According to r2SCAN+rVV10, the reaction O-H* + SiPh(OMe)3 → O-SiPh(OMe)2* + MeOH (first ligand exchange) on OH-terminated amorphous SiO2 (4.1 OH/nm²) (periodic surface cell, 1.45 nm²) (remark: one patch of a glass that a learned potential made) has a R(H-O) in the transition-state geometry, new bond of 1.15 angstrom, a R(Si-O) in the transition-state geometry, new bond of 2.08 angstrom, a TS bond length of the O–H bond that is cleaved of 1.27 angstrom, a TS bond length of the Si–O bond that is cleaved of 1.77 angstrom and a lower bound on the magnitude of the imaginary frequency at the transition state of 791 1/cm.